Calculated properties

## Σ17(334)[1-10] STGB in bcc Mo
r²SCAN results
remark: not checked against measurements
W<sub>sep</sub>: 4.51 J/m^2